Calculated properties

Compound; Symmetry; Case; Theory; Workfunction [eV]
Sc4PtIn3; P4/mmm; (110) surface, 4.6 Å film; PBEsol; 3.67
(001) Mg2RhSr surface; Cmcm; 16.0 Å thick film; SOGGA; 3.29
(11-20) Ga2Ru3V3 surface; R3m; 8.4 Å thick film; HSE06; 4.63
(110) Ag5Ti2 surface; I4/mmm; 10.2 Å thick film; r2SCAN+rVV10; 4.04
(100) As2Au4Ba surface; C2/m; 8.0 Å thick film; HSE06; 4.49
(11-20) CNNb2 surface; P63/mmc; 7.8 Å thick film; HSE06; 3.55
(11-20) CaY3 surface; P-6m2; 5.4 Å thick film; HISS; 2.90
TiAu3Zn3; R-3; (10-11) surface, 11.0 Å film; LDA; 4.43